The band of the bend of CH bonded to two C and Ru (the 2nd highest in wavenumber of 6 such; one mode per cell) at the reacting site before the step O-Ru(C5H5)(CO)2* + H2O → O-Ru(OH)(CO)2* + CpH (earlier: RuCpEt(CO)2 binds at O-H and loses Et as C2H6) on α-cristobalite SiO2(101) with 4.9 single silanols per nm² (1.6 nm² cell) was studied in r2SCAN+rVV10 (remark: such values missed their lab check in r2SCAN+rVV10), where its harmonic frequency equals 1278 cm-1 and its harmonic band position after H → D exchange equals 1003 cm-1.